Ga2O3 (amorphous), O atom (neighbours Ga at 1.88 Å (which has 4 O), Ga at 1.89 Å (4 O), Ga at 2.09 Å (4 O); 2.35 Å from the defect) at an O vacancy with one H 2.5 Å away (charge 0; as H on metal; the missing O was bonded to 3 Ga; the metals nearest to the vacant site are Ga at 1.8 Å, Ga at 1.8 Å, Ga at 2.5 Å, Ga at 3.1 Å and Ga at 3.4 Å) / HSE06 on r2SCAN geometries (remark: a learned potential made the glass; this form is never the stable one in HSE06) / s-orbital spin population in the atom's PAW sphere 0.009 electrons / spin-up minus spin-down p occupancy of the atom's PAW sphere 0.047 electrons
amorphous Ga-Zn oxide (Ga:Zn = 1:5), Zn atom (neighbours O at 1.97, 1.99 and 2.03 Å; nearest metal Zn at 2.54 Å; 4.5 Å from the defect) with the most spin in its sphere at an O vacancy holding one H (charge 0; as H on metal; the missing O was bonded to 2 Ga and 1 Zn; nearest metals Ga at 1.9 Å, Ga at 2.1 Å, Zn at 2.5 Å, Zn at 2.8 Å and Zn at 2.8 Å) / HSE06 on r2SCAN geometries (remark: a learned potential made the glass; it may ionize in a larger cell; this form is never the stable one in HSE06) / s-orbital spin population in the atom's PAW sphere 0.095 electrons / spin-up minus spin-down p occupancy of the atom's PAW sphere 0.061 electrons / d contribution to the atomic spin moment inside the PAW sphere 0.008 electrons
reduced-density amorphous InGaZnO4 (ρ = 5.24 g cm⁻³), In atom (neighbours O at 2.09, 2.09, 2.15, 2.15 and 2.25 Å; nearest metal Ga at 2.88 Å; 4.61 Å from the defect) at an O vacancy holding one H (charge 0; as H on metal; the missing O was bonded to 2 In and 2 Zn; nearest metals Zn at 1.8 Å, Zn at 2.0 Å, Ga at 3.3 Å, In at 3.3 Å and In at 3.4 Å) / HSE06 on r2SCAN geometries (remark: a learned potential made the glass; it may ionize in a larger cell; this form is never the stable one in HSE06) / s-orbital spin population in the atom's PAW sphere 0.004 electrons / spin-up minus spin-down p occupancy of the atom's PAW sphere 0.000 electrons / d contribution to the atomic spin moment inside the PAW sphere 0.002 electrons
amorphous In-Ga-Zn-O (In:Ga:Zn = 1:1:2), H atom (neighbours Ga at 1.69 Å (which has 3 O), Zn at 1.85 Å (3 O), Zn at 1.92 Å (3 O); nearest O at 2.55 and 2.73 Å) at an O vacancy with one H 3.4 Å away (charge 0; as H on metal; the missing O was bonded to 1 Ga and 3 Zn; the metals nearest to the vacant site are Zn at 1.8 Å, Ga at 1.8 Å, Zn at 2.9 Å, Zn at 3.4 Å and Zn at 3.4 Å) / LAK on r2SCAN geometries (remark: a learned potential made the glass; this form is never the stable one in HSE06) / s-orbital spin population in the atom's PAW sphere 0.001 electrons
amorphous Ga-Zn oxide (Ga:Zn = 2:1), Ga atom (neighbours O at 1.81, 1.83, 1.86 and 1.87 Å; nearest metal Zn at 3.13 Å; 6.2 Å from the defect) at an O vacancy holding one H (charge 0; as H on metal; the missing O was bonded to 2 Ga and 1 Zn; nearest metals Ga at 1.8 Å, Ga at 1.8 Å, Zn at 2.2 Å, Ga at 3.0 Å and Zn at 3.1 Å) / r2SCAN (remark: a learned potential made the glass; this form is never the stable one in HSE06) / s-orbital spin population in the atom's PAW sphere 0.002 electrons / spin-up minus spin-down p occupancy of the atom's PAW sphere 0.002 electrons / d contribution to the atomic spin moment inside the PAW sphere 0.000 electrons
amorphous In-Ga-Zn-O (In:Ga:Zn = 3:1:2), In atom (neighbours O at 2.16, 2.18, 2.20, 2.20, 2.22 and 2.30 Å; nearest metal In at 3.18 Å; 5.02 Å from the defect) at an O vacancy with one H 3.6 Å away (charge 0; as H on metal; the missing O was bonded to 3 In and 1 Ga; the metals nearest to the vacant site are Zn at 1.7 Å, Ga at 1.8 Å, In at 2.5 Å, Zn at 2.9 Å and Zn at 3.5 Å) / HSE06 on r2SCAN geometries (remark: a learned potential made the glass; this form is never the stable one in HSE06) / s-orbital spin population in the atom's PAW sphere 0.006 electrons / spin-up minus spin-down p occupancy of the atom's PAW sphere 0.004 electrons / d contribution to the atomic spin moment inside the PAW sphere 0.001 electrons
amorphous In-Ga-Zn oxide (In:Ga:Zn = 2:3:1), O atom (neighbours Zn at 1.98 Å (which has 4 O), Ga at 2.04 Å (5 O), In at 2.12 Å (5 O), In at 2.25 Å (6 O); 5.03 Å from the defect) at an O vacancy holding one H (charge 0; as H on metal; the missing O was bonded to 1 In and 2 Ga; nearest metals Ga at 1.7 Å, In at 2.2 Å, Ga at 2.4 Å, Ga at 3.4 Å and Ga at 3.8 Å) / r2SCAN (remark: a learned potential made the glass; this form is never the stable one in HSE06) / s-orbital spin population in the atom's PAW sphere 0.008 electrons / spin-up minus spin-down p occupancy of the atom's PAW sphere 0.071 electrons
amorphous In-Ga-Zn-O (In:Ga:Zn = 3:1:1), In atom (neighbours O at 2.09, 2.12, 2.17, 2.24 and 2.25 Å; nearest metal Ga at 2.97 Å; 6.62 Å from the defect) at an O vacancy holding one H (charge 0; as H on metal; the missing O was bonded to 2 In and 2 Zn; nearest metals Zn at 1.9 Å, In at 2.3 Å, In at 2.3 Å, Zn at 2.5 Å and Zn at 3.1 Å) / r2SCAN (remark: a learned potential made the glass; it may ionize in a larger cell; this form is never the stable one in HSE06) / s-orbital spin population in the atom's PAW sphere 0.004 electrons / spin-up minus spin-down p occupancy of the atom's PAW sphere 0.001 electrons / d contribution to the atomic spin moment inside the PAW sphere 0.000 electrons
amorphous ternary oxide containing indium and gallium in a mole ratio of 1 to 2, In atom (neighbours O at 2.13, 2.13, 2.14, 2.20, 2.21 and 2.31 Å; nearest metal Ga at 3.00 Å; 5.85 Å from the defect) at an O vacancy holding one H (charge 0; as H on metal; the missing O was bonded to 1 In and 2 Ga; nearest metals Ga at 1.8 Å, Ga at 1.9 Å, In at 2.5 Å, In at 3.3 Å and Ga at 3.4 Å) / LAK on r2SCAN geometries (remark: a learned potential made the glass; this form is never the stable one in HSE06) / s-orbital spin population in the atom's PAW sphere 0.002 electrons / spin-up minus spin-down p occupancy of the atom's PAW sphere 0.002 electrons / d contribution to the atomic spin moment inside the PAW sphere 0.001 electrons
amorphous In-Ga-Zn-O (In:Ga:Zn = 1:4:1), Ga atom (neighbours O at 1.84, 1.94, 2.00 and 2.06 Å; H at 1.57 Å; nearest metal Ga at 2.92 Å; 1.57 Å from the defect) at an O vacancy with one H 2.3 Å away (charge 0; as H on metal; the missing O was bonded to 1 In and 2 Ga; the metals nearest to the vacant site are Ga at 1.7 Å, Ga at 2.0 Å, In at 2.2 Å, Zn at 3.1 Å and Ga at 3.2 Å) / LAK on r2SCAN geometries (remark: a learned potential made the glass; this form is never the stable one in HSE06) / s-orbital spin population in the atom's PAW sphere -0.006 electrons / spin-up minus spin-down p occupancy of the atom's PAW sphere 0.003 electrons / d contribution to the atomic spin moment inside the PAW sphere 0.011 electrons